DFT results

Compound	Space group	Case	Theory	Remark	Result
Fe2Pd3Au	Cmmm	-	PBEsol	-	lattice constant a 3.865 Å; lattice constant b 11.53 Å; lattice constant c 3.799 Å; density 12.32 g/cm³; mean distance to the nearest neighbour 2.643 Å; mean distance from Fe to its 12 nearest neighbours 2.698 Å
FeNiCo6Al4	Pmmm	2 + 2 superlattice	PBEsol	-	net moment 0.58 μB per atom
CuPtAl3	P2/m	1 + 1 superlattice	WC	-	density of states within about 0.4 eV of the Fermi level 0.207 states/eV per atom
CoRu2Sb	P4/mmm	-	r²SCAN	not the ground state; doubtful: it includes the strain energy of another functional's geometry	energy of formation 0.17 eV per atom
Pb2Mg2Sn2Te3Se3	Pc	2 + 2 superlattice	ωB97X	-	calculated band gap 4.50 eV
ZrTiSi2O8	Pmma	2 + 2 superlattice	r²SCAN	-	mean electron mass 3.10 electron masses
Li4ReWS6	R-3	1 + 1 superlattice	LDA	-	density of states within about 0.4 eV of the Fermi level 0.499 states/eV per atom
Fe2ZnSi	P4/mmm	-	PBEsol	-	lattice constant a 2.764 Å; lattice constant c 5.743 Å; density 7.765 g/cm³; mean distance to the nearest neighbour 2.386 Å; mean distance from Fe to its 13 nearest neighbours 2.543 Å
YScAu2Cd2	P4mm	4 + 4 superlattice	PET-OMat-S (machine-learned potential)	-	volume 21.5 Å³ per atom
CdHgMg4S2Te3Se	Cm	1 + 1 superlattice	HSEsol	doubtful: the cells may differ in a second way, such as a distortion that only some of them made, so their differences needn't come from the stated change	calculated band gap 1.37 eV
SrCaMg2Cu4	P4/mmm	2 + 2 superlattice	r²SCAN	-	volume 19.7 Å³ per atom
Sc2Te3	I41md	-	HSE06	-	energy of formation -1.12 eV per atom
Sr6SnSiO2	P4/mmm	2 + 2 superlattice	HSE06	-	volume 26.4 Å³ per atom
BaAu2Ga2	P4/nmm	-	rSCAN	-	energy of formation -0.61 eV per atom
Zr6PtPd	Pm-3	-	r²SCAN	-	lattice constant a 5.458 Å; density 8.670 g/cm³; mean distance to the nearest neighbour 2.786 Å; mean distance from Zr to its 14 nearest neighbours 3.171 Å
AlB2	P6/mmm	-	PET-OMAD-S (machine-learned potential)	-	elastic constant C44 26.81 GPa; Poisson's ratio (Hill average) 0.262
AgHgGa2O4	P-6m2	-	rSCAN	doubtful: it includes the strain energy of another functional's geometry	energy of formation -1.39 eV per atom
FeRuAlP	Pmm2	2 + 2 superlattice	PBEsol	-	density 6.921 g/cm³; mean distance to the nearest neighbour 2.343 Å; lattice constant a 2.880 Å; lattice constant b 5.039 Å; lattice constant c 14.21 Å; mean distance from P to its 8 nearest neighbours 2.372 Å
ordered ZrSi0.5Ge1.5	Amm2	-	SCAN	-	calculated band gap 0.00 eV
Pd2AgSn	Fm-3m	-	SCAN	-	volume 16.5 Å³ per atom
ZnCdTaN3	Cm	1 + 1 superlattice	PBEsol	-	mean electron mass 0.59 electron masses
Ta2Rh2CuAu	P4mm	2 + 2 superlattice	r²SCAN	-	volume 15.5 Å³ per atom
Fe3CoAl2In2	P4mm	2 + 2 superlattice	TM	-	density of states within about 0.4 eV of the Fermi level 0.862 states/eV per atom; spin polarisation near the Fermi level -49.15 %; largest spin moment on one atom 2.412 μB
FeCoGaGe	P4/mmm	2 + 2 superlattice	PBEsol+DMFT	-	largest lasting moment of a d shell in the paramagnet 0.247 μB; largest instantaneous moment of a d shell 1.696 μB; mass enhancement of the quasiparticles 1.497